Calculated properties

dissociative electron attachment to gas-phase GeF2(OH) forming OH⁻ and GeF2 by CCSD(T)//ωB97X-D3(BJ) (remark: not checked against measurements) → thermodynamic threshold energy at 0 K 0.16 eV
e + CF3Br → F + CF2Br+ + 2e (dissociative ionization, gas phase) by B2GP-PLYP-D3(BJ)//ωB97X-D3(BJ) (remark: this method's mean absolute error is over its lab check's limit) → thermodynamic threshold energy at 0 K 13.44 eV
the gas-phase dissociative ionization e⁻ + SbH2(NMe2) → SbH2⁺ + NMe2 + 2 e⁻ by r2SCAN-D4//ωB97X-D3(BJ) (remark: not checked against measurements) → thermodynamic threshold energy at 0 K 10.67 eV
the gas-phase dissociative electron attachment e⁻ + WSCl4 → WSCl3⁻ + Cl by CCSD(T)//ωB97X-D3(BJ) (remark: not checked against measurements; some of this molecule's thresholds have a large triples correction) → thermodynamic threshold energy at 0 K 0.41 eV
the gas-phase dissociative ionization e⁻ + SbF2Br → SbFBr + F⁺ + 2 e⁻ by ωB97M-V//ωB97X-D3(BJ) (remark: not checked against measurements) → thermodynamic threshold energy at 0 K 22.14 eV
the gas-phase dissociative ionization e⁻ + WO2Br2 → WOBr2⁺ + O + 2 e⁻ by PBE0-D3(BJ)//ωB97X-D3(BJ) (remark: not checked against measurements) → thermodynamic threshold energy at 0 K 15.36 eV
gas-phase dissociative electron attachment e⁻ + GeMe(OH) → Ge(OH)⁻ + CH3 by ωB97M-V//ωB97X-D3(BJ) (remark: not checked against measurements) → thermodynamic threshold energy at 0 K 2.25 eV
gas-phase DEA reaction VOF + e⁻ → VO + F⁻ by CCSD(T)//ωB97X-D3(BJ) (remark: not checked against measurements; some of this molecule's thresholds have a large triples correction) → thermodynamic threshold energy at 0 K 2.40 eV
electron-induced fragmentation of gas-phase SF into F⁺, a neutral sulfur atom and 2 outgoing electrons by PBE0-D3(BJ)//ωB97X-D3(BJ) (remark: not checked against measurements) → thermodynamic threshold energy at 0 K 21.06 eV
gas-phase dissociative ionization e⁻ + MoCpH → MoH⁺ + Cp + 2 e⁻ by PBE0-D3(BJ)//ωB97X-D3(BJ) (remark: not checked against measurements; a ground state's spin is unsure) → thermodynamic threshold energy at 0 K 10.65 eV
gas-phase dissociative ionization e⁻ + WO2(OMe) → WO2 + OCH3⁺ (rearranged) + 2 e⁻ by CCSD(T)//ωB97X-D3(BJ) (remark: not checked against measurements) → thermodynamic threshold energy at 0 K 11.99 eV
electron-induced ion-pair dissociation of gaseous W(CO)4(NH3) into CO⁺ and W(CO)3(NH3)⁻ by PBE0-D3(BJ)//ωB97X-D3(BJ) (remark: not checked against measurements) → thermodynamic threshold energy at 0 K 14.89 eV
gas-phase dissociative ionization e⁻ + RhCp(CO)(PMe3) → Rh(CO)(PMe3)⁺ + Cp + 2 e⁻ by ωB97M-V//ωB97X-D3(BJ) (remark: not checked against measurements) → thermodynamic threshold energy at 0 K 9.77 eV
electron-impact ion-pair formation from gas-phase SiH(CF3) giving rearranged Si(CF3)⁺ and H⁻ by ωB97M-V//ωB97X-D3(BJ) (remark: not checked against measurements) → thermodynamic threshold energy at 0 K 8.91 eV
gas-phase ion-pair formation e⁻ + InH3(OMe2) → InH3⁻ + Me2O⁺ + e⁻ by r2SCAN-D4//ωB97X-D3(BJ) (remark: not checked against measurements) → thermodynamic threshold energy at 0 K 9.39 eV
ion-pair production in the gas phase (e + RhFCl2 → RhCl2⁺ + F⁻ + e) by ωB97M-V//ωB97X-D3(BJ) (remark: not checked against measurements; a ground state's spin is unsure) → thermodynamic threshold energy at 0 K 9.73 eV